DFT results

Crystal; Symmetry; Functional; Remark; DOS within ~0.4 eV of EF [states/eV per atom]
Ga3B5N4As4; Cm; r2SCAN; doubtful; 0.119